Computed values

compound & symmetry & system & theory & result \\
\hline
(001) PdPt$_{2}$Ag$_{12}$Au$_{21}$ surface & P$\bar{1}$ & - & RPBE & specific surface energy 0.59 J/m2 \\
TcZn3In8Sn4P16 & P-4m2 & (112) surface & r2SCAN & specific surface energy 0.74 J/m2 \\
Ag$_{2}$SiTe$_{2}$Se & Cmc2$_{1}$ & - & r2SCAN+rVV10 & atomic volume 27.9 Å³/atom \\
(100) Zr$_{3}$TeO$_{8}$ surface & P$\bar{1}$ & - & r2SCAN & specific surface energy 0.72 J/m2 \\